Calculated properties

D022 VAl3 (sheared by +4.5% between the [100] and [001] axes) was studied in PBEsol+DMFT, where its calculated band gap equals 0.00 eV.